TS1 for NH3-assisted Si–N hydrolysis of Si(NH2)2(OH)-N(SiH3)2 (Si3N4 cluster model) in water, 3 further explicit waters, etchant at 1 mol/L, associative path; at this point: Si-O forms and 2 H transfers
functional: ωB97M-V/SMD//B3LYP-D4
Wiberg bond index of the Si–N bond to the leaving group: 0.64
intrinsic atomic orbital (IAO) charge on the Si center: 1.74 e
IAO charge on the leaving N: -1.34 e
Wiberg bond order (WBO) of the forming silicon–oxygen bond: 0.41

4H-SiC [P6_3mc], complex of a Cl substitutional on C and a Sc substitutional on Si, 4H polytype, charge -2, on the C site with 4 Si at 1.88 to 1.90 Å and the Si site with 4 C at 1.88 to 1.89 Å, atom: Si with 3 C at 1.85 to 1.86 Å and 3 Si at 2.43 to 2.51 Å, 2.6 Å from the defect
functional: HSE06 ΔSCF on r2SCAN geometries
remark: such values missed their lab check; the frozen core may make Si's shifts 10 to 20% too large
ΔE_B(Si 2p) relative to the same site in the perfect lattice: -1.70 eV
Si 2p core-level binding energy shift relative to the average over Si sites in the perfect crystal: -1.68 eV

TaI5 adsorbed on Al-terminated Al3Ta(110) precovered with 5.7 I per nm², 1.4 nm² cell
functional: RPBE//rev-vdW-DF2
remark: the same calculation in rev-vdW-DF2 missed its lab check on clean surfaces
adsorption energy ΔE_ads (exothermic negative): 0.41 eV

H_ad on the Si-terminated Mo3Si(110) slab already carrying 5.9 I adatoms per nm², surface cell area 1.35 nm²
functional: rev-vdW-DF2
nearest-neighbour H_ads–Mo_surf distance: 1.91 angstrom

solid CuCl [F-43m], etch reaction CuCl(s) + CH3SH(g) → Cu(SCH3)(g) + HCl(g)
functional: rev-vdW-DF2//r2SCAN+rVV10
remark: only r2SCAN+rVV10 has a lab check's verdict
ΔE_overall per atom removed: 2.46 eV

amorphous In-Ga-Zn oxide (In:Ga:Zn = 1:3:6), 21 Ga atoms, defect-free, quenched sample 7
functional: r2SCAN meta-GGA
remark: not checked against measurements; a learned potential made the glass
site-averaged Ga 1s binding energy shift ΔE_B neglecting final-state effects for the 20 atoms with a first coordination shell of 4 O, relative to the overall Ga average: 0.01 eV

clean GaAs(110), N atom (in H3N2; bonded to 2 H and N, and to Ga of the surface) of the adsorbed product of the step N2H4 → NHNH2* + H* (N2H4 dissociates at a bond to H), surface coverage 0.74 nm⁻²
functional: HSE06 ΔSCF on r2SCAN+rVV10 geometries
remark: not checked against measurements; the product may have lower forms
N 1s core-electron binding energy shift (ΔCEBE) relative to N bound to 2 H and N in an isolated N2H4 molecule: -0.67 eV

amorphous In-Zn oxide (In:Zn = 1:2), O atom (bonded to 2 In and 3 Zn; 3.29 Å from the defect) at interstitial H (charge -1; as H on metal; nearest metals In at 1.9 Å, In at 2.0 Å, Zn at 2.8 Å, In at 2.9 Å and Zn at 3.1 Å)
functional: r2SCAN meta-GGA
remark: not checked against measurements; a learned potential made the glass; usually not the lowest form at this charge; without the cell's charged background, about 0.2 eV higher per unit of positive charge; with the core hole its sign may differ
O 1s XPS binding energy shift (initial-state approximation) referenced to the mean of all O sites in the defect-free film: -0.28 eV
initial-state O 1s core-level shift (CLS) from the same atom's binding energy in the pristine structure: -0.31 eV